According to PBEsol ΔSCF on r2SCAN+rVV10 geometries, a surface Ru atom (bonded to 9 Ru, and to Cl of the adsorbate; level with the adsorbate-free surface's top heavy atom; one of 4 alike) beside reacted SiCl4 (split into Cl3Si (on Ru) and Cl (on Ru)) on Ru(0001) (clean surface) (areal coverage of 0.99 per square nanometer) (remark: its lab check passed, but had no case like this; other products may be lower) has a core-level Ru 3d5/2 binding energy (from the Fermi level, calibrated to one measured line) of 279.78 eV and a core-level Ru 3d5/2 binding-energy shift (relative to the substrate's own line) of -0.21 eV.